DFT results

a freestanding Hf0.5Zr0.5O2 membrane with (001) faces and 2 cation layers, derived from the polar oIII polymorph (Pca2_1) (polar axis c, Hf and Zr in alternate planes, with 2 H2O taken up on each face and 1 × (H⁺ taken off on the positive face and H⁺ added on the negative face) per 26 Å² cell) was studied in HSE06 on r2SCAN+rVV10 geometries (remark: not checked against measurements), where its E_surf (mean of both faces, relative to the crystal and free H2O at 0 K) equals -0.10 J/m^2, its relative energy (references: bulk monoclinic P21/c and free H2O, 0 K) equals -15.3 meV per cation and its E(parent bulk) − E(monoclinic P21/c bulk) equals 67.1 meV per cation. Within PBEsol on r2SCAN+rVV10 geometries, a free-standing (100) film of 8 cation layers cut from tetragonal (P42/nmc) HfO2 (indexed on a 3.6 × 3.6 × 5.2 Å cell, with 1 × (O added as a peroxide) on each face per 37 Å² cell) (remark: not checked against measurements; it may have no barrier to the lower form; only metastable) is found to have an E_surf (mean of both faces, relative to the crystal and free O2 at 0 K) of 1.55 J/m^2, a relative energy (references: bulk monoclinic P21/c and free O2, 0 K) of 579.2 meV per cation and a magnitude of the vacuum-level offset between the two faces of 0.00 eV. a vacuum-separated ZrO2 (100) slab containing 6 cation layers and constructed from the monoclinic structure (space group P21/c) (with 1 H2O taken up on each face per 28 Å² cell) was studied in r2SCAN on r2SCAN+rVV10 geometries (remark: the same calculation in r2SCAN+rVV10 missed its lab check), where its E_surf (mean of both faces, relative to the crystal and free H2O at 0 K) equals 0.72 J/m^2 and its energy of adsorption on the initially bare film, per H2O (negative when energetically favoured) equals -1.739 eV.